Formula	Symmetry	Case	Functional	Remark	Result
Zn3AuBa2	Fmmm	neutral Ba vacancy (V_Ba) (next to 4 Au and 8 Zn), 36 atoms per supercell	hybrid DFT (HSE06)	-	electronic DOS in a window of about ±0.4 eV centered on the Fermi energy 0.590 states/eV per atom
Mo3TaS7Se	P3m1	neutral Se vacancy (V_Se), 48 atoms per supercell	HSE06+D3(BJ)	-	electronic DOS in a window of about ±0.4 eV centered on the Fermi energy 0.179 states/eV per atom
SnAuNiSb	P3m1	Cd at the Sn position (Cd_Sn), site fraction 1/9	r²SCAN+rVV10	-	electronic DOS in a window of about ±0.4 eV centered on the Fermi energy 0.418 states/eV per atom
RhLaPF	P4/nmm	neutral P antisite on the Rh site (P_Rh), 32 atoms per supercell	hybrid DFT (HSE06)	-	electronic DOS in a window of about ±0.4 eV centered on the Fermi energy 0.247 states/eV per atom
CuNi4Zr	F-43m	neutral Ni antisite on the Cu site (Ni_Cu), 24 atoms per supercell	DFT (LDA)	-	electronic DOS in a window of about ±0.4 eV centered on the Fermi energy 0.894 states/eV per atom
Mn6PdFe2	C2/m	-	DFT-PBEsol	not the ground state; doubtful	electronic DOS in a window of about ±0.4 eV centered on the Fermi energy 1.277 states/eV per atom; spin polarisation near the Fermi level 5.41 %; max. atomic spin moment ms 1.974 μB
Al5Ag3	P-4m2	Cd at the Ag position (Cd_Ag) (next to 4 Ag and 8 Al), site fraction 1/12	AM05	-	electronic DOS in a window of about ±0.4 eV centered on the Fermi energy 0.370 states/eV per atom
RuLaMg	P31m	Ni at the Ru position (Ni_Ru) (next to 3 La and 6 Mg), site fraction 1/9	r²SCAN+rVV10	-	electronic DOS in a window of about ±0.4 eV centered on the Fermi energy 0.524 states/eV per atom